DFT results

- TaTiMo₂Se₈, ultrathin sheet: LDA near-Fermi-level density of states (DOS, window half-width ≈ 0.2 eV) 0.667 states/eV per atom